DFT results

When InAlO3 (R3m) is calculated with PBEsol, the static relative permittivity is 10.2.